β-trisilicon tetranitride, carbon–carbon defect pair (C_{N}–C_{Si}), charge +2, spin 1/2, on the N site with 3 Si at a mean 1.73 Å, about Cs symmetry, nucleus: Si with 4 N at 1.71 to 1.80 Å, 4.1 Å from the atom with the most spin, mean of 2 alike; DFT-HSE06 (remark: the isotropic part lacks core polarization); isotropic ²⁹Si hyperfine coupling a: -10.4 MHz; axial ²⁹Si hyperfine coupling b (A∥ = a + 2b): -1.29 MHz